compound & case & theory & remark & A$_{iso}$(¹⁰¹Ru) [MHz] & ¹⁰¹Ru anisotropic hyperfine constant b (A∥ = a + 2b) [MHz] \\
\hline
monoclinic ZrO$_{2}$ & $\mathrm{Ru_{Zr}}$ center, charge +2, spin 1, about C1 symmetry, nucleus: Ru with 7 O at 1.84 to 2.15 Å, part of the defect and with the most spin & HSE06 & transition-metal guests' couplings missed their lab check; the ground state is unsure; the orbital term is left out, and may be large & 64.6 & -8.90 \\